Formula  Symmetry  Case  Method  Remark  Result
monoclinic HfO₂  -  Mo-for-Hf substitution, net spin moment: 0 μB for charge +2, 1 μB for charge +1  DFT-HSE06  the host also self-traps holes; such barriers missed their lab check, and real ones can be far lower  classical barrier for hole capture at charge state +1 (configuration-coordinate diagram) 0.35 eV; Marcus-theory energy barrier to hole capture, initial charge +1 0.27 eV
beta-Si₃N₄  -  Sb-for-Si substitution, total magnetization (μB): 1 for q = 0, 0 for q = -1, metastable minimum for q = 0  DFT-HSE06  it has rearranged away from the named sites; one charge is never the lowest (negative U); from an extrapolated curve; such barriers missed their lab check, and real ones can be far lower  classical barrier for hole capture at charge state -1 (configuration-coordinate diagram) 0.24 eV
wurtzite GaN  P63mc  vacancy of Ga, net spin 1 μB at charge -2 and 0 μB at charge -3  DFT-HSE06  from an extrapolated curve; such barriers missed their lab check, and real ones can be far lower  classical barrier for hole capture at charge state -3 (configuration-coordinate diagram) 1.75 eV